Computed values

| formula | space group | case | theory | remark | result |
|---|---|---|---|---|---|
| palmierite-type Ba₃Nb₂O₈ | R3̄m | H_O (2-fold site), 1 of 16 replaced | r2SCAN | - | total spin magnetic moment of the cell 1 Bohr magnetons; maximum atom-resolved spin moment 0.266 Bohr magnetons |
| RbKAuSb | P2₁/m | Vac_Rb×, supercell of 32 atoms | LDA | doubtful: the moment doesn't fit the electron count, so bands are partly filled on this k-mesh | total spin magnetic moment of the cell 0.745 Bohr magnetons; maximum atom-resolved spin moment 0.046 Bohr magnetons |
| Ba₃Hf₂O₇ | I4/mmm | vanadium replacing Hf, 1 of 4 replaced | SCAN | doubtful | total spin magnetic moment of the cell 1 Bohr magnetons |
| UCdO4 | Cmmm | neutral O vacancy (3-fold site), 24-atom cell | r2SCAN | - | total spin magnetic moment of the cell 2 Bohr magnetons; maximum atom-resolved spin moment 1.098 Bohr magnetons |
| copper sulfate | P4̄2c | Cl_O, 1 of 16 replaced | HSE06 | - | total spin magnetic moment of the cell 1 Bohr magnetons; maximum atom-resolved spin moment 0.802 Bohr magnetons |
| Rb₃TaS₂Se₂ | Fmm2 | As_S, doped with 25% arsenic | r2SCAN | - | total spin magnetic moment of the cell 1 Bohr magnetons; maximum atom-resolved spin moment 0.377 Bohr magnetons |
| alpha-B | R-3m | Be substituting for B (6-fold site), 1 in 48 | TASK | - | total spin magnetic moment of the cell 0.993 Bohr magnetons; maximum atom-resolved spin moment 0.325 Bohr magnetons |
| Mg₂MnO₃ | C2/m | In_Mg, 1 of 8 replaced | r2SCAN | doubtful | total spin magnetic moment of the cell 0.005 Bohr magnetons; maximum atom-resolved spin moment 4.231 Bohr magnetons |